At the ωB97M-V/SMD//B3LYP-D4 level, the TS for Cd-Te bond breaking by H2O in the Cd(OH)(H2O)2-TeH cluster model of CdTe, in water (3 further explicit waters, in pure water, hydrolysis; at this point: Cd-Te breaks) shows a Cd-Te Wiberg bond order (bond to the leaving group) of 0.04, an intrinsic atomic orbital charge on the central Cd of 1.56 e and an intrinsic atomic orbital charge on the leaving Te of -0.78 e.